Calculated properties

bare Rh(111) surface, band of the antisymmetric N-C stretch of CH3 bonded to N (mixed with the rock of CH3 bonded to N; the higher in wavenumber of 2 such; one mode per cell) at the reacting site after the step SiMe3(NMe2) → SiMe3* + NMe2*, 1.0 nm² supercell | r2SCAN+rVV10 (remark: such values missed their lab check in r2SCAN+rVV10; the product may have lower forms) | harmonic wavenumber 1132 cm-1
amorphous In-Zn oxide (In:Zn = 5:1), O atom (bonded to 3 In and 1 Zn; 2.91 Å from the defect) at an O vacancy (charge +2; the missing O was bonded to 3 In; nearest metals In at 2.3 Å, In at 2.5 Å, In at 3.0 Å, In at 3.6 Å and In at 3.7 Å) | DFT (r2SCAN) (remark: not checked against measurements; a learned potential made the glass; includes a lasting rearrangement of the glass; without the cell's charged background, about 0.2 eV higher per unit of positive charge; with the core hole its sign may differ) | initial-state O 1s binding-energy shift (relative to its element's mean in the defect-free film) -0.16 eV | initial-state O 1s binding-energy shift (relative to the same atom without the defect) 0.09 eV
GaAs, (O$_{\mathrm{As}}$ + As$_{\mathrm{Ga}}$) complex, charge 0, spin 1/2, about C3v symmetry, nucleus: As with 3 As at 2.49 Å, part of the defect and with the most spin | hybrid DFT (HSE06) (remark: this charge is never the stable one; the cell is far too small for this state; the isotropic part lacks core polarization; in a test radical the isotropic part was over 25% off the all-electron value) | isotropic ⁷⁵As hyperfine coupling a 691 MHz | axial ⁷⁵As hyperfine coupling b (A∥ = a + 2b) 17.7 MHz
bare tetragonal SrTiO3(001), TiO2-ended, ordered monolayer of the sulfonic acid C18H38O3S (R-SO3H → RSO3* + H*, R = octadecyl, H* on a surface anion), molecular coverage 2.2 nm⁻², 2 per periodic cell | rev-vdW-DF2 (remark: not checked against measurements) | reaction energy per molecule (from the uncoated surface and the gas, negative if favourable) -3.96 eV | reaction energy per area (from the uncoated surface and the gas, negative if favourable) -8.7 eV/nm²
rupture of the silicon–silicon bond in a SiH$_2$F-SiH$_3$ cluster representing silicon by HF together with H$_3$O⁺ in aqueous medium, associative mechanism, 3 additional explicit waters, preformed etchant complex at 1 mol/L | ωB97M-V/SMD//B3LYP-D4 (remark: this method missed its lab check) | electronic energy of the reactant complex relative to the separated reactants -18.8 kJ/mol | electronic energy of the first transition state relative to the separated reactants (Si-F forms and H transfer) -19.4 kJ/mol | electronic energy of the intermediate relative to the separated reactants (adduct) -22.1 kJ/mol | electronic energy of the second transition state relative to the separated reactants (Si-Si breaks and H transfer) 48.9 kJ/mol | electronic energy of the product complex relative to the separated reactants -144.1 kJ/mol
Co(CH$_2$CHCH)(CO)$_3$–H bond-breaking step Co(CH$_2$CHCH$_2$)(CO)$_3$* → Co(CH$_2$CHCH)(CO)$_3$* + H* on Si-terminated CoSi$_2$(111) with 2.7 N(CH$_3$)$_2$ nm⁻² preadsorbed, 1.49 nm² surface supercell | RPBE//rev-vdW-DF2 (remark: any barrier to entering the layer is left out) | energy of the transition state relative to the gas-phase reactant 1.62 eV
(2×1)-reconstructed Si(100) carrying one Cl on every dimer atom, etch step (*Si)SiCl3 + Br(g) → *Si• + SiBrCl3(g) (Br• breaking the last Si-Si back bond; once the site has reacted with 2 Cl2), surface unit cell of 1.18 nm² | HSE06-D3(BJ)//r2SCAN+rVV10 with a CCSD(T) cluster correction (remark: this method missed its lab check on barriers; a lower path may exist; includes the strain of a crowded layer; semilocal DFT tends to lower or remove radicals' barriers) | activation barrier (from the adsorbed state) 0.84 eV
GaN(0001), with three Cl for every four top Ga atoms, reaction Ga* + Cl* + HBr(g) → GaBr* + HCl(g) at a top Ga atom (originally bonded to 3 N and 2 Cl), 1.05 nm² cell | ωB97M-V//r2SCAN+rVV10 (remark: not checked against measurements; the polar slab has an unscreened field) | reaction energy of the ligand's uptake -0.20 eV
baddeleyite-type HfO$_2$, point defect Ag$_{\mathrm{i}}$, charge +2, spin 1/2, about Ci symmetry, nucleus: Hf with 7 O at 2.04 to 2.22 Å, 2.99 Å from the atom with the most spin, mean of 2 alike | hybrid DFT (HSE06) (remark: hardly checked against measurements for such a metal; the isotropic part lacks core polarization) | isotropic ¹⁷⁷Hf hyperfine coupling a -5.93 MHz | axial ¹⁷⁷Hf hyperfine coupling b (A∥ = a + 2b) -0.27 MHz
*Si$_3$H$_8$ + *Br → *SiH$_3$SiH$_2$SiH$_2$ + *HBr on tetragonal WSi$_2$(112), Si-terminated, with 6.4 Br/nm² preadsorbed, 1.24 nm² surface supercell | rev-vdW-DF2 (remark: not checked against measurements; the surface itself rearranges; the layer rearranges into a higher form than its reference, and a lower one may exist; the layer rearranges into a lower form than its reference; the layer has a lower arrangement that the search missed) | reaction energy (each species adsorbed separately) 1.37 eV
MoSi$_2$ (I4/mmm), vacancy-assisted In migration, on the Si sublattice, in a pair with one Si vacancy | PBEsol on r2SCAN geometries (remark: not checked against measurements; may not be converged with the cell's size) | solute-vacancy binding energy (positive if they attract) 0.24 eV
beta-Ga$_2$O$_3$ (C2/m), point defect Bi$_{\mathrm{Ga}}$, Ga site surrounded by 6 O atoms averaging 2.00 Å away, m$_{tot}$(q = +2) = 0 μB, m$_{tot}$(q = +1) = 1 μB | hybrid DFT (HSE06) | mass-weighted displacement ΔQ between the charge states (+2/+1) 2.10 amu^½ Å | largest displacement of an atom between the charge states (+2/+1) 0.16 Å